Calculated properties

r²SCAN+rVV10 predicts that platinum substituting for nickel (Pt(Ni)) (site 2 of 2) in kagome-staircase nickel orthovanadate (1 in 6) has a net spin magnetisation per cell of 10 μ_B and a maximum local spin moment of 1.637 μ_B.
r²SCAN gives Ni substituting for Pd in BaPdSnSi2 in I4mm (1 in 5) a near-Fermi-level density of states (DOS, window half-width ≈ 0.4 eV) of 0.334 states/eV per atom.
GGA-PBEsol gives Ca2Mg25Sc18Ru9 in Cm (close pair) a near-Fermi-level density of states (DOS, window half-width ≈ 0.4 eV) of 0.487 states/eV per atom and a pair interaction energy (negative = attractive) of 0.339 eV.
DFT-LDA predicts that a neutral tellurium vacancy (V(Te)) in ordered GeS₀.₅Te₀.₅ in Cc, monoclinic (32-atom cell, from the pure elements) (remark: doubtful: it includes the strain energy of another functional's geometry) has an E_f of 2.14 eV.
r²SCAN predicts that O substituting for S (2-fold site) in Tl4ZrS4 in C2/m (1 in 12) (remark: doubtful: it includes the strain energy of another functional's geometry) has a substitution energy E_sub of -1.82 eV.
r²SCAN predicts that a neutral zinc vacancy (V(Zn)) in ZrZn₃ in P6₃/mmc, hexagonal (24-atom cell) has an average displacement of first-nearest-neighbor atoms away from the defect site of -0.020 angstrom and a largest displacement of a host atom of 0.062 angstrom.
r²SCAN+SOC gives Pd₆Ga₈Al in R3̄, rhombohedral (remark: doubtful: it includes the strain energy of another functional's geometry) an E_form of -0.57 eV/atom.
r²SCAN gives silver substituting for palladium (Ag(Pd)) in Cu3Au-type PdCu₃ (1 in 8) a length of lattice vector a of 3.678 angstrom, a ⟨d⟩ from the doped site to its 12 NNs of 2.620 angstrom and a volume change per atom of 0.476 %.
HSE predicts that tantalum substituting for niobium (Ta(Nb)) (site 2 of 2) in Nb₂MoSe₄Te₂ in P3m1, trigonal (25% Ta) has a maximum local spin moment of 0.733 μ_B.
PET-OMat-S (machine-learned potential) gives Ga substituting for B in Fe2Rh6B in Fm-3m (1 in 4) a substitution energy E_sub of 4.28 eV.
PET-MAD-S 1.6 (machine-learned potential) gives a neutral S-on-Se antisite (next to 3 Cd and 1 Pb) in Pb3Cd3S4Se2 in Cm (36-atom cell, from the pure elements) an E_f of -0.15 eV.
GGA-PBEsol predicts that a neutral Te-on-Ir antisite in La4IrPdTe2 in P2/m (32-atom cell, from the pure elements) has an E_f of -1.79 eV.
HSE gives a neutral sulfur-on-lead antisite defect (S(Pb)) (next to 5 S and 1 Se) in ordered PbS₀.₇₅Se₀.₂₅ in Fmm2, orthorhombic (32-atom cell, from the pure elements) (remark: doubtful: it includes the strain energy of another functional's geometry) an E_f of 3.35 eV.
r²SCAN predicts that BaSr2SnO in P4/mmm has a Debye temperature derived from elastic moduli of 277.8 K.
HSE predicts that the (112̄0) facet of LaRuSbO₆ in P312, trigonal (7.9 Å film) has a maximum local spin moment of 1.331 μ_B.
HSE predicts that chlorine substituting for sulfur (Cl(S)) in WSTe in F4̄3m, cubic (1 in 16) (remark: doubtful: the cells may differ in a second way, such as a distortion that only some of them made, so their differences needn't come from the stated change) has a near-Fermi-level density of states (DOS, window half-width ≈ 0.4 eV) of 0.437 states/eV per atom.
HSE06@PBE gives the (001) facet of B1 sodium hydride (14.3 Å film) a calculated band gap Eg of 4.10 eV.
rMS-RPBEl predicts that the (112̄0) facet of Zn₂Al₃ in P3̄m1, trigonal (9.8 Å film) has a near-Fermi-level density of states (DOS, window half-width ≈ 0.2 eV) of 0.391 states/eV per atom.
r²SCAN+rVV10 predicts that MnNiSn in F-43m has a total magnetic moment per atom of 1.23 Bohr magnetons per atom.
GGA-PBEsol predicts that lanthanum substituting for yttrium (La(Y)) in Y₂ZrN₃ in I4/mmm, tetragonal (1 in 10) has a near-Fermi-level density of states (DOS, window half-width ≈ 0.4 eV) of 0.193 states/eV per atom.
r²SCAN+SOC predicts that Si substituting for C in ZrTiCSe in P63mc (1 in 8) has a substitution energy E_sub of 1.94 eV.
r²SCAN gives neutral interstitial copper (Cuᵢ) in In₆ReO₁₂ in R3̄, rhombohedral (38-atom cell) (remark: doubtful) a maximum local spin moment of 1.669 μ_B.
r²SCAN gives a neutral oxygen vacancy (V(O)) (next to 1 Cd, 1 Sn and 2 Zn) in ordered Cd₀.₅Zn₁.₅SnO₄ in R3̄m, rhombohedral (28-atom cell) a calculated largest energy gap near the Fermi level of 0.891 eV and a calculated E_gap (HOMO-LUMO) of 0.891 eV.
TASK gives the (100) facet of ordered Cd₀.₅Hg₀.₅S in Pna2₁, orthorhombic (7.2 Å film) an electron affinity (EA) of 3.82 eV.
DFT-LDA predicts that bromine substituting for sulfur (Br(S)) (site 6 of 7) in Ag₄CdGe₂S₇ in Cc, monoclinic (1 in 14) (remark: doubtful: the moment doesn't fit the electron count, so bands are partly filled on this k-mesh) has a net spin magnetisation per cell of 0.889 μ_B and a maximum local spin moment of 0.185 μ_B.
rVV10 gives zinc substituting for aluminum (Zn(Al)) (next to 4 P) in ordered In₀.₂₅Al₀.₇₅P₀.₇₅Sb₀.₂₅ in R3m, rhombohedral (1 in 12) a substitution energy E_sub of 0.74 eV.
HISS predicts that the (11-20) surface of MgZn3Se3Te in P3m1 (8.2 Å film) has a calculated band gap Eg of 3.18 eV.
rev-vdW-DF2 gives NbSe₂ (niobium(IV) selenide) in P6₃/mmc, hexagonal a near-Fermi-level density of states (DOS, window half-width ≈ 0.4 eV) of 0.632 states/eV per atom.
GGA-PBEsol predicts that the (101) facet of ordered Rb₂S₀.₅Se₀.₅ in P4/mmm, tetragonal (4.5 Å film) has an electron affinity (EA) of 1.24 eV.
HSEsol predicts that the (101̄0) facet of MgPdGa in P6̄2m, hexagonal (8.5 Å film) has a calculated band gap Eg of 0.00 eV.
SCAN+rVV10 predicts that ordered Bi₂Te₁.₅Se₀.₅S in Cm, monoclinic (remark: doubtful: it includes the strain energy of another functional's geometry) has an alloy formation enthalpy from the C2/m parent compounds Bi₂Te₂S and Bi₂Se₂S of 2.941 meV atom⁻¹.
HSE gives the (110) surface of CsBaIrH6 in F-43m (8.8 Å film) an electron affinity (EA) of 1.40 eV.